DFT-r2SCAN run on BiCdS2Br [#12] finished: elastic constant C46 = 5.8 GPa
DFT-r2SCAN run on BaIr2Ga5 [#71] finished: elastic constant C44 = 26.5 GPa, elastic constant C55 = 26.4 GPa, elastic constant C66 = 52.4 GPa
r2SCAN+U run on MnTa3(PO4)6 [P1] finished: elastic constant C45 = -7.1 GPa, elastic constant C46 = -24.2 GPa, elastic constant C56 = 6.6 GPa
r2SCAN+U run on Ca2CrZrO6 [#14] finished: elastic constant C46 = 4.7 GPa
DFT-r2SCAN run on GdMgPt [#189] finished: elastic constant C11 = 118 GPa, elastic constant C12 = 68.8 GPa, elastic constant C13 = 77.3 GPa, elastic constant C33 = 112 GPa, elastic constant C44 = 39.9 GPa
r2SCAN+U run on paramontroseite vanadium(IV) oxide finished: elastic constant C44 = 60.0 GPa, elastic constant C55 = 54.1 GPa, elastic constant C66 = 139 GPa
DFT-r2SCAN run on Mo3Co3C [Fd-3m] finished: elastic constant C11 = 414 GPa, elastic constant C12 = 162 GPa, elastic constant C44 = 88.9 GPa
DFT-r2SCAN run on Sr3Ag2Zn4 [C2/m] finished: elastic constant C11 = 56.0 GPa, elastic constant C12 = 37.0 GPa, elastic constant C13 = 24.2 GPa, elastic constant C22 = 67.6 GPa, elastic constant C23 = 38.2 GPa, elastic constant C33 = 57.6 GPa
DFT-r2SCAN run on YSc3(BO3)4 [#2] finished: elastic constant C11 = 326 GPa, elastic constant C12 = 91.6 GPa, elastic constant C13 = 151 GPa, elastic constant C22 = 237 GPa, elastic constant C23 = 127 GPa, elastic constant C33 = 260 GPa
DFT-r2SCAN run on double perovskite Ca2InSbO6 finished: elastic constant C46 = -1.7 GPa
DFT-r2SCAN run on Ca2ZnF6 [#14] finished: elastic constant C11 = 80.1 GPa, elastic constant C12 = 46.1 GPa, elastic constant C13 = 7.6 GPa, elastic constant C22 = 96.1 GPa, elastic constant C23 = 33.2 GPa, elastic constant C33 = 48.9 GPa
DFT-r2SCAN run on zirconium diantimonide (ZrSb2) [#58] finished: elastic constant C44 = 58.8 GPa, elastic constant C55 = 63.3 GPa, elastic constant C66 = 52.3 GPa